Zn7S3Se4 in Imm2 was studied in r2SCAN meta-GGA, where its volume equals 21.3 Å³ per atom.
Within HSE06 hybrid DFT, La3NiInSbS6 in P1 (distant dopant pair) is found to have a theoretical gap between filled and empty levels of 0.895 eV.
A (100)-cut slab of Rh6CoPt2 (slab thickness of about 11 Å, indexed in the ordered cell, Rh atoms nearest the surface replaced with Ir) was studied in DFT (PBEsol), where its mean distance to the nearest neighbour equals 2.585 Å, its height between the outermost atoms equals 9.785 Å and its distance from a replaced site to the nearest atom of the rest of the film equals 2.492 Å.
SrAgAuSnS4 in C2 was studied in r2SCAN meta-GGA, where its transverse speed of sound in a polycrystal equals 1.361 km/s and its elastic Debye temperature equals 156.1 K.
A neutral Sr vacancy in SrMg5 in P4/mmm (54-atom cell, Mg-rich) was studied in r2SCAN meta-GGA, where its formation energy equals 1.29 eV.
Within r2SCAN meta-GGA, Hf4Zr3C7 in R-3m is found to have a lattice constant a of 3.303 Å and a lattice constant c of 56.64 Å.
The (100) surface of MnGaGe in I4/mmm (7.8 Å film) was studied in r2SCAN meta-GGA (remark: doubtful), where its spin polarisation near the Fermi level equals -24.32 %.
Within WC, neutral interstitial Li in BaLaAuTe3 in P21/m (24-atom cell, chemical potentials of the pure elements) (remark: doubtful: it includes the strain energy of another functional's geometry) is found to have a formation energy of -0.78 eV.